step ZrI4* + AlCl3* → AlCl3I* + ZrI3* on ZrAl3(110) (D0_23 structure, Al-terminated) by optB88-vdW//rev-vdW-DF2 (remark: this method puts whole depositions too far uphill) → ΔE_rxn (species adsorbed separately) 1.09 eV
hydroxylated wz-ZnO(0001) at a bridging-OH density of 5.6 nm⁻², reaction O-ZnCl* + H2O → O-Zn(OH)* + HCl (co-reactant's ligand exchange; following O-H* + ZnCl2 → O-ZnCl* + HCl; the grafted Zn is bonded to one O and one OH of the surface), A_cell = 1.08 nm² by r²SCAN+rVV10 (remark: not checked against measurements; other bonds change too; the polar slab has an unscreened field; the reference surface relaxed to a lower form; the surface rearranged as it relaxed) → overall reaction energy ΔE (isolated reactants → isolated products) 0.94 eV
Ta(CH3)(NH)Cl* → Ta(CH3)(NH)* + Cl* on the N-terminated ε-TaN(10-11) surface by RPBE//rev-vdW-DF2 (remark: this method puts whole depositions too far uphill) → ΔE_rxn (species adsorbed separately) 0.17 eV
amorphous Zr2Al2O7 network, reaction Al-O + H2 → Al-H + H-O of one molecule with one Al-O bond, scission of one typical 1.73 Å bond, first shell of attacked Al: 4 O, of departing O: 2 Al + 1 Zr, O-centered angles involving this bond 117° and 130° by r²SCAN+rVV10 (remark: this method missed its lab check on reaction energies; a learned potential made the glass; the search is unsure in glasses with a metal; the attacked bond doesn't fully break) → ΔEr with respect to the isolated gas molecule and the empty glass host (exothermic if < 0) 1.18 eV
amorphous Ta3N5 network, reaction Ta-N + NH3 → Ta-NH2 + H-N of one molecule with one Ta-N bond, for cleavage of one 1.97 Å bond selected for a low transition-state energy, where the attacked Ta has 5 N neighbors and the departing N has 3 Ta neighbors, with angles of 100° and 135° to the bond at that N by PBE0-D3(BJ) on r²SCAN+rVV10 geometries (remark: the same calculation in r2SCAN+rVV10 missed its lab check on reaction energies; a learned potential made the glass; other bonds change too; the search is unsure in glasses with a metal; the attacked bond doesn't fully break) → ΔEr with respect to the isolated gas molecule and the empty glass host (exothermic if < 0) -0.47 eV
Si0.5Ge0.5(100)-(2×1), with one Cl on each dimer atom, etch step (*Ge)2(*GeCl)SiCl + Cl(g) → (*Ge)(*GeCl)SiCl2 + *Ge• (Cl• breaking the Si-Ge back bond, from the Si side), at a site where one Si atom starts bonded to Cl at 2.04, Ge at 2.38, Ge at 2.39, Ge at 2.46 Å, 1.22 nm² cell by RPBE//r²SCAN+rVV10 (remark: not checked against measurements; a structure isn't fully relaxed; its electronic state is in doubt; one random arrangement of the alloy; without the halogen atom's spin-orbit coupling) → reaction energy referenced to the separated reactants -1.13 eV
amorphous SnO2, reaction Sn-O + CH3OH → Sn-OCH3 + H-O of one molecule with one Sn-O bond, lowest found in a search over such bonds by rev-vdW-DF2 on r²SCAN+rVV10 geometries (remark: the same calculation in r2SCAN+rVV10 missed its lab check on reaction energies; a learned potential made the glass; the search is unsure in glasses with a metal) → ΔEr with respect to the isolated gas molecule and the empty glass host (exothermic if < 0) 0.65 eV
H-saturated 3C-SiC(001) (2×1) surface, reaction H* + H* → H2(g) (recombinative desorption) at the two atoms of one dimer (Si-H and Si-H), in-plane supercell area 1.52 nm² by rev-vdW-DF2//r²SCAN+rVV10 (remark: not checked against measurements; other bonds change too) → reaction energy ΔEr to the isolated products 2.83 eV, surface reaction energy excluding product desorption 2.80 eV, product desorption energy 0.03 eV
hydrogen loss from adsorbed SiH2F (SiH2F* → SiHF* + H*) on the Ni/Si-terminated NiSi(010) slab with bulk axes b < a < c by optB88-vdW//rev-vdW-DF2 (remark: not checked against measurements; a bond is so stretched that an adsorbate may be little more than its pieces) → ΔE_rxn (species adsorbed separately) -0.61 eV
the reaction Ir(C2H4)2(Cp)* + H* → Ir(C2H4)2* + CpH* on Si-terminated IrSi(011) (axes b < a < c) by rev-vdW-DF2 (remark: this method puts whole depositions too far uphill) → ΔE_rxn (species adsorbed separately) -1.66 eV
the reaction HI* + Cl* → HCl* + I* on Rh(111) precovered with 6.0 Cl per nm², 1.01 nm² cell by r²SCAN+rVV10//rev-vdW-DF2 (remark: not checked against measurements; the slab's lower magnetic state isn't used) → ΔE_rxn (species adsorbed separately) -0.65 eV
SiH3CH3* → CH3* + SiH3* on CoSi2(111) with Si termination and a CH2CHCH2 precoverage of 6.3 per nm², slab cell with a surface area of 1.12 nm² by optB88-vdW//rev-vdW-DF2 (remark: not checked against measurements; the surface itself rearranges; the layer rearranges into a higher form than its reference, and a lower one may exist; the search may have missed a lower arrangement of the layer) → ΔE_rxn (species adsorbed separately) 0.77 eV
amorphous GeSe network, reaction Ge-Se + NH3 → Ge-NH2 + H-Se of one molecule with one Ge-Se bond, for a single 2.43 Å bond selected for its low transition-state energy, attacked Ge coordinated by 2 Se and 2 Ge, leaving Se by 2 Ge, Ge–Se–Ge angle 94° by r²SCAN+rVV10 (remark: this method missed its lab check on reaction energies; a learned potential made the glass; other bonds change too) → ΔEr with respect to the isolated gas molecule and the empty glass host (exothermic if < 0) 0.42 eV
the reaction SiH3Cl* → SiH2Cl* + H* on Si-terminated Mo3Si(110) precovered with 3.0 CO per nm², 1.35 nm² cell by r²SCAN+rVV10//rev-vdW-DF2 (remark: not checked against measurements) → ΔE_rxn (species adsorbed separately) 0.22 eV
amorphous SiO2 (1.4 free OH per nm²), ligand transfer O* + PF5 → O-PF4* + F*, which hands F to a top Si atom (originally bonded to 4 O), 1.45 nm² slab cell by rev-vdW-DF2//r²SCAN+rVV10 (remark: not checked against measurements; one patch of a glass that a learned potential made; other bonds change too; the site is in a strained three-membered ring; the surface is metastable, as it has a lower form) → reaction energy referenced to the separated reactants -1.84 eV
amorphous Si2N2O, reaction Si-N + CH3OH → Si-OCH3 + H-N of one molecule with one Si-N bond, mean over 3 typical bonds by PBE0-D3(BJ) on r²SCAN+rVV10 geometries (remark: the same calculation in r2SCAN+rVV10 missed its lab check on reaction energies; a learned potential made the glass; at some sites the attacked bond doesn't fully break) → ΔEr with respect to the isolated gas molecule and the empty glass host (exothermic if < 0) 2.01 eV